DFT results

With r2SCAN+rVV10, we obtain for the reaction Al-O + H2 → Al-H + H-O of one molecule with one Al-O bond in glassy Al2SiO5 (transition state at a representative Al–O bond (1.87 Å), attacked Al environment 5 O, leaving O environment 4 Al at 84°, 123° and 138° to the bond) (remark: a learned potential made the glass) an imaginary frequency ν‡ with the rest of the glass network frozen of 625 cm-1, a leaving-group distance d(Al–O_lg) at the attacked Al of 2.92 angstrom, a distance of the molecule's attacking hydrogen atom from the attacked aluminum atom of 1.64 angstrom, a H···H distance (attacking atom of the molecule to transferred atom) of 1.64 angstrom and a distance d(O–H) between the leaving and transferred atoms of 0.98 angstrom.
Calculations on the reaction Si-O + H2 → Si-H + H-O of one molecule with one Si-O bond in amorphous SiOₓ with x = 1.5 (modelled as Si44O66) (at one 1.62 Å bond picked as typical, with the attacked Si bonded to 3 O and 1 Si, and the leaving O to 2 Si at an angle of 148° to the bond, at the transition state) with r2SCAN+rVV10 (remark: the glass is a bond-switching model) yield an imaginary frequency ν‡ with the rest of the glass network frozen of 925 cm-1, a leaving-group distance d(Si–O_lg) at the attacked Si of 1.96 angstrom, a distance of the molecule's attacking hydrogen atom from the attacked silicon atom of 1.63 angstrom, a H···H distance (attacking atom of the molecule to transferred atom) of 1.04 angstrom and a distance d(O–H) between the leaving and transferred atoms of 1.18 angstrom.
With r2SCAN+rVV10, we obtain for the reaction Si-N + HBr → Si-Br + H-N of one molecule with one Si-N bond in Si52N56H16 model of Si-rich a-SiN:H with 13% hydrogen content (at one 1.74 Å bond picked for a low transition state and for a low product, with the attacked Si bonded to 2 N and 2 Si, and the leaving N to 1 H and 2 Si at angles of 113° and 138° to the bond, at the transition state) (remark: the glass is a bond-switching model; the attacked bond doesn't fully break) an imaginary frequency ν‡ with the rest of the glass network frozen of 426 cm-1, a leaving-group distance d(Si–N_lg) at the attacked Si of 1.81 angstrom, a distance from the molecule-derived Br to the attacked Si site of 3.31 angstrom, a d(Br_molecule–H_transferred) of 1.59 angstrom and a distance d(N–H) between the leaving and transferred atoms of 1.55 angstrom.
Calculations on the reaction Si-N + HCl → Si-Cl + H-N of one molecule with one Si-N bond in hydrogenated amorphous silicon carbonitride (SiCN:H) with 21% H (modelled as Si46N32C26H28) (at one 1.79 Å bond picked for a low product, with the attacked Si bonded to 1 H and 3 N, and the leaving N to 3 Si at angles of 89° and 120° to the bond, at the transition state) with r2SCAN+rVV10 (remark: the glass is a bond-switching model; the highest of 2 saddles) yield an imaginary frequency ν‡ with the rest of the glass network frozen of 1174 cm-1, a leaving-group distance d(Si–N_lg) at the attacked Si of 1.87 angstrom, a distance from the molecule-derived Cl to the attacked Si site of 3.07 angstrom, a d(Cl_molecule–H_transferred) of 1.61 angstrom and a distance d(N–H) between the leaving and transferred atoms of 1.38 angstrom.
With r2SCAN+rVV10, we obtain for the reaction Si-O + NH3 → Si-NH2 + H-O of one molecule with one Si-O bond in a-SiO2 with a low mass density (at the saddle point for breaking a typical 1.63 Å bond between the Si under attack (4 O neighbors) and the leaving O (2 Si neighbors, bond angle 136°)) (remark: the glass is a bond-switching model) an imaginary frequency ν‡ with the rest of the glass network frozen of 236 cm-1, a leaving-group distance d(Si–O_lg) at the attacked Si of 2.58 angstrom, a distance from the molecule-derived N to the attacked Si site of 1.83 angstrom, a d(N_molecule–H_transferred) of 1.08 angstrom and a distance d(O–H) between the leaving and transferred atoms of 1.54 angstrom.
Calculations on the reaction Al-O + NH3 → Al-NH2 + H-O of one molecule with one Al-O bond in glassy Al3O3N (at one 1.78 Å bond picked for a low transition state and for a low product, with the attacked Al bonded to 4 O and 1 N, and the leaving O to 3 Al at angles of 131° and 134° to the bond, at the transition state) with r2SCAN+rVV10 (remark: a learned potential made the glass; other bonds change too; the attacked bond doesn't fully break) yield an imaginary frequency ν‡ with the rest of the glass network frozen of 255 cm-1, a leaving-group distance d(Al–O_lg) at the attacked Al of 1.85 angstrom, a distance from the molecule-derived N to the attacked Al site of 2.47 angstrom, a d(N_molecule–H_transferred) of 1.40 angstrom and a distance d(O–H) between the leaving and transferred atoms of 1.09 angstrom.
Calculations on the reaction Si-C + CH3OH → Si-OCH3 + H-C of one molecule with one Si-C bond in a-SiOCN (11 at.% H, Si40O40N18C10H14 supercell) (at one 1.91 Å bond picked for a low transition state, with the attacked Si bonded to 1 O and 3 C, and the leaving C to 4 Si at angles of 106°, 107° and 122° to the bond, at the transition state) with r2SCAN+rVV10 (remark: the glass is a bond-switching model) yield an imaginary frequency ν‡ with the rest of the glass network frozen of 867 cm-1, a leaving-group distance d(Si–C_lg) at the attacked Si of 2.35 angstrom, a distance from the molecule-derived O to the attacked Si site of 1.83 angstrom, a d(O_molecule–H_transferred) of 1.28 angstrom and a distance d(C–H) between the leaving and transferred atoms of 1.31 angstrom.
Calculations on the reaction Sr-O + H2 → Sr-H + H-O of one molecule with one Sr-O bond in glassy SrTiO3 (at one 2.47 Å bond picked for a low product, with the attacked Sr bonded to 8 O, and the leaving O to 1 Ti and 2 Sr at angles of 102° and 117° to the bond, at the transition state) with r2SCAN+rVV10 (remark: a learned potential made the glass; other bonds change too; reducing the cations instead may be far more favourable; the attacked bond doesn't fully break; a higher saddle may lie on the way) yield an imaginary frequency ν‡ with the rest of the glass network frozen of 386 cm-1, a leaving-group distance d(Sr–O_lg) at the attacked Sr of 2.45 angstrom, a distance of the molecule's attacking hydrogen atom from the attacked strontium atom of 2.50 angstrom, a H···H distance (attacking atom of the molecule to transferred atom) of 0.95 angstrom and a distance d(O–H) between the leaving and transferred atoms of 1.30 angstrom.
Calculations on the reaction P=O + HCl → P(Cl)-OH of one molecule with one P=O bond in BPSG with an atomic ratio B:P:Si = 3:2:14 (modeled as Si28B6P4O75) (at one 1.45 Å bond picked for a low transition state, with the attacked P bonded to 4 O, and the double bond's O to 1 P, at the transition state) with r2SCAN+rVV10 (remark: the glass is a bond-switching model; the highest of 2 saddles) yield an imaginary frequency ν‡ with the rest of the glass network frozen of 35 cm-1, an attacked-P to double-bond-O distance of 1.56 angstrom, a distance from the molecule-derived Cl to the attacked P site of 2.62 angstrom, a d(Cl_molecule–H_transferred) of 3.84 angstrom and a d(O–H) between the double bond's O and the transferred H of 0.98 angstrom.
Calculations on the reaction C=C + HCl → C(Cl)-CH of one molecule with one C=C bond in a-C:H with 36 at.% H (modeled as C96H54) (at one 1.36 Å bond picked as typical, with the attacked C bonded to 3 C, and the double bond's other C to 3 C at angles of 117° and 117° to the bond, at the transition state) with r2SCAN+rVV10 (remark: the glass is a bond-switching model; a higher saddle may lie on the way) yield an imaginary frequency ν‡ with the rest of the glass network frozen of 141 cm-1, a distance from the attacked C to the double bond's other C of 1.50 Å, a distance from the molecule-derived Cl to the attacked C site of 2.62 angstrom, a d(Cl_molecule–H_transferred) of 1.96 angstrom and a distance from the double bond's other C to the transferred H of 1.09 Å.
Calculations on the reaction Si-O + H2S → Si-SH + H-O of one molecule with one Si-O bond in amorphous Si2N2O (at one 1.61 Å bond picked as typical, with the attacked Si bonded to 1 O and 3 N, and the leaving O to 2 Si at an angle of 163° to the bond, at the transition state) with r2SCAN+rVV10 (remark: a learned potential made the glass; other bonds change too; the highest of 2 saddles; a higher saddle may lie on the way) yield an imaginary frequency ν‡ with the rest of the glass network frozen of 30 cm-1, a leaving-group distance d(Si–O_lg) at the attacked Si of 2.71 angstrom, a distance from the molecule-derived S to the attacked Si site of 2.15 angstrom, a d(S_molecule–H_transferred) of 3.53 angstrom and a distance d(O–H) between the leaving and transferred atoms of 0.97 angstrom.
With r2SCAN+rVV10, we obtain for the reaction Si-Si + HBr → Si-Br + H-Si of one molecule with one Si-Si bond in amorphous SiO_x (x = 1.75) in a supercell of composition Si40O70 (at one 2.32 Å bond picked for a low transition state, with the attacked Si bonded to 3 O and 1 Si, and the leaving Si to 3 O and 1 Si at angles of 104°, 114° and 115° to the bond, at the transition state) (remark: the glass is a bond-switching model; other bonds change too) an imaginary frequency ν‡ with the rest of the glass network frozen of 665 cm-1, a separation between the attacked Si and the departing Si of 2.61 angstrom, a distance from the molecule-derived Br to the attacked Si site of 2.98 angstrom, a d(Br_molecule–H_transferred) of 1.89 angstrom and a distance d(Si–H) between the leaving and transferred atoms of 1.83 angstrom.
Calculations on the reaction Ge-S + H2 → Ge-H + H-S of one molecule with one Ge-S bond in glassy GeS2 (at the saddle point for breaking a typical 2.26 Å bond between the Ge under attack (4 S neighbors) and the leaving S (2 Ge neighbors, bond angle 83°)) with r2SCAN+rVV10 (remark: a learned potential made the glass) yield an imaginary frequency ν‡ with the rest of the glass network frozen of 600 cm-1, a leaving-group distance d(Ge–S_lg) at the attacked Ge of 3.31 angstrom, a distance of the molecule's attacking hydrogen atom from the attacked germanium atom of 2.03 angstrom, a H···H distance (attacking atom of the molecule to transferred atom) of 0.81 angstrom and a distance d(S–H) between the leaving and transferred atoms of 2.10 angstrom.